- Rh at the Σ19 (116)[1-10] symmetric tilt grain boundary in bcc Mo, ground-state solute position, one solute per 0.61 nm² of boundary: r2SCAN nearest Mo neighbour distance from the Rh solute 2.41 Å, atoms-in-molecules (AIM) charge of the Rh solute atom -0.94 e, Voronoi volume of the Rh solute 15.9 Å^3